Calculated properties

compound	system	functional	remark	mean adsorption energy per F atom (F taken from gaseous HF minus ½ H2, negative if exothermic) [eV]
layer of atomic F on the Si-terminated C54-TiSi2(111) surface	axes a < b < c, 10.3 F atoms/nm²	RPBE on rescaled rev-vdW-DF2 geometries	the same calculation in rev-vdW-DF2 missed its lab check on pure metals; the clean surface is partly reconstructed; the layer reconstructs the surface, and other reconstructions may be lower	-1.06
layer of atomic F on the Cu(111) surface	9.9 F atoms per nm²	RPBE on rescaled rev-vdW-DF2 geometries	the same calculation in rev-vdW-DF2 missed its lab check on pure metals	0.17